Crystal	Space group	Case	Theory	Remark	Directionally averaged hole effective mass (harmonic mean) [m_0]
BNO<sub>4</sub>	I-4, tetragonal	-	PBEsol	doubtful	2.604
cristobalite-type boron arsenate	-	pressurized to 2.5 GPa	vdW-DF-cx	doubtful	3.284